First-principles data

I-42d ZnSnAs2(110) on P-421m BaS3(001)
functional: r²SCAN+rVV10
interface separation energy: 0.66 J/m2
shortest distance across the interface: 2.30 Å
interface dipole potential step ΔV: -0.03 eV

interface between Sb and N-terminated diamond(110)
functional: r2SCAN
specific interface energy γi: 6.25 J/m2

TiSi2(010) [Cmcm] on chalcopyrite CuAlTe2(110)
functional: r²SCAN+rVV10 with HSE06 band edges
remark: this method failed a lab check: a barrier's change between two metals on one substrate
electron barrier height: 1.35 eV
hole barrier height: 0.76 eV

a-Pr0.8Be0.2O0.85N0.37–GaN interface
functional: r²SCAN with hybrid band edges
remark: a learned potential made the glass; 4f levels left out
valence band offset ΔEv (positive if lower in Pr0.8Be0.2O0.85N0.37): -0.606 eV

In(101)/ThO2(111)
functional: r²SCAN+rVV10
remark: this method failed a lab check: a work of adhesion's change between two substrates
work of interfacial separation per unit area: 0.56 J/m2
metal–substrate work of adhesion Wa (not exceeding 2σ_metal): 0.56 J/m2
contact angle θ: 85 degrees

interface between MoB and Ge(110)
functional: r2SCAN
specific interface energy γi: 1.78 J/m2

solid solution of vanadium in nickel at a temperature of 850 K
functional: r2SCAN
free energy of solute segregation to grain boundaries: -0.203 eV
most negative segregation energy: -0.264 eV
volume change per solute atom: 1.738 Å³

cubic Mg2Sn(111) on a tetragonal InPS4(100) substrate
functional: r²SCAN+rVV10 with HSE06 band edges
valence band offset ΔEv (positive if lower in InPS4): 1.48 eV
conduction band offset ΔEc (positive if lower in InPS4): -1.94 eV

C49 ZrSi2(001) on top of trigonal BaMg2As2(10-11)
functional: r²SCAN+rVV10
shortest distance across the interface: 2.64 Å
interface dipole potential step ΔV: 1.00 eV

R-3m RbSmSe2(10-14) on Cmce Ba5Sb4(001)
functional: r²SCAN+rVV10 with HSE06 band edges
remark: 4f levels left out
valence band offset ΔEv (positive if lower in Ba5Sb4): -1.89 eV
conduction band offset ΔEc (positive if lower in Ba5Sb4): -0.09 eV

cubic La2Hf2O7(110) on top of cubic AlSb(110)
functional: r²SCAN+rVV10
interface separation energy: 0.81 J/m2
shortest distance across the interface: 1.76 Å
interface dipole potential step ΔV: -1.38 eV

CuZn(110)/SnO2-ended BaSnO3(001)
functional: r²SCAN+rVV10 with HSE06 band edges
electron barrier height: 0.00 eV

hexagonal Mg(10-10) on top of cubic BeSe(110)
functional: r²SCAN+rVV10
shortest distance across the interface: 2.61 Å
interface dipole potential step ΔV: -0.66 eV

La0.5Y0.5GaO3/PbTiO3 on SrTiO3(001)
functional: a dielectric-dependent hybrid + SOC
remark: this method failed a lab check: barrier for electrons
conduction band offset ΔEc (positive if lower in La0.5Y0.5GaO3): -2.159 eV

P63/mmc WSe2(0001) on F-43m AlSb(111)B
functional: r²SCAN+rVV10
interface separation energy: 0.39 J/m2
shortest distance across the interface: 2.53 Å
interface dipole potential step ΔV: -0.54 eV

amorphous Ga0.8Y0.2O1.5 on GaN
functional: dielectric-dependent PBE0
remark: a learned potential made the glass
theoretical Eg of the dielectric: 4.906 eV

tetragonal AlGaAs2(100) [zincblende (110)] on top of tetragonal ZnSnAs2(110)
functional: r²SCAN+rVV10
interface separation work (W_sep): 1.75 J/m2
minimum film–substrate interatomic distance: 2.45 Å
interfacial dipole shift: -0.04 eV

junction between β-Al0.25In0.25Ga1.5O3 and β-Ga2O3 on a (010) β-Ga2O3 substrate
functional: a dielectric-dependent hybrid + SOC
remark: this method failed a lab check: barrier for holes
valence band offset ΔEv (positive if lower in β-Ga2O3): 0.028 eV

Ir(111)/C49-structured TiSi2(010)
functional: r²SCAN+rVV10
interfacial distance: 1.84 Å

F-43m GaP(110) on F-43m CuCl(110)
functional: r²SCAN+rVV10
interface separation work (W_sep): 1.15 J/m2
minimum film–substrate interatomic distance: 2.16 Å
interfacial dipole shift: 0.08 eV

TaC(100)/1L GeS junction
functional: r²SCAN+rVV10 with HSE06 band edges
remark: this method failed a lab check: a barrier's change between two contacts, against spectra
electron barrier height: 0.514 eV
hole barrier height: 1.886 eV

interface between ScSi and Si(100), with Pt segregation
functional: r²SCAN with HSE06 band edges
remark: this method failed its lab check
electron barrier height: 0.51 eV
hole barrier height: 0.61 eV

Pnma PdSi(111) on I-43d Th3Sb4(110)
functional: r²SCAN+rVV10
remark: this method failed a lab check: work of separation
interface separation energy: 1.90 J/m2

M'-GdTaO4(001) on top of orthorhombic Gd3NbO7(010)
functional: r²SCAN+rVV10
interface separation energy: 1.50 J/m2
shortest distance across the interface: 2.12 Å
interface dipole potential step ΔV: 0.58 eV